Simulation summary

Task: estimate the rev-vdW-DF2 on r²SCAN+rVV10 geometries result for one CH4 molecule in non-crystalline GeSe2 (closest guest–host pair H···Se at 2.51 Å, in one cell's bottleneck centred 2.5 Å from the nearest atom of the glass without the guest) (remark: not checked against measurements; a learned potential made the glass).
Answer: permeation energy barrier ΔE_perm (top of the easiest pathway through the glass, with the free gas as zero) 0.92 eV and activation energy for diffusion, from the most stable site to the top of the easiest path through the glass 1.22 eV